First-principles data

N12 predicts that LuIr (space group P63/mmc) has a density of states within about 0.2 eV of the Fermi level of 1.003 states/eV per atom and a mean Fermi velocity of 3.442 10⁵ m/s.
r2SCAN+SOC predicts that In5AlAs2Sb4 (space group P3m1) (biaxially strained by +2% in the (0001) plane) has a volume of 32.8 Å³/atom.